Simulation summary

Formula	Symmetry	Case	Functional	Remark	Result
W2PtNi	Pmmm	+1.5% biaxial strain in the (001) plane	DFT-r2SCAN	without LO-TO splitting	highest-frequency Γ mode without LO–TO splitting 230 1/cm
ordered AlSe₀.₅S₀.₅	P6̄m2, No. 187	+1.5% biaxial strain in the (0001) plane	PBE+D3(BJ)	-	cell volume per atom 23.4 Å3/atom